First-principles data

1. substitutional Zr at the Ir site of the Σ5 (310)[001] symmetric tilt grain boundary in CsCl-type IrAl, solute swapped for an Ir atom 2.1 Å from the plane of the boundary, one per 0.85 nm² of boundary area: DFT-r2SCAN (remark: not checked against measurements) segregation energy from a substitutional site in bulk IrAl (negative if bound) -1.54 eV